BaSe2 [P3121] by r2SCAN+rVV10 → calculated electronic band gap 0.5 eV
MoTc4Si3 [Cmcm], (201) slab by r2SCAN → vacuum work function 4.6 eV